When Ti4Ir2Co4NiPtAl4 in I-42m (-2% uniaxial strain along [001]) is calculated with r2SCAN, the calculated energy gap is 0.00 eV.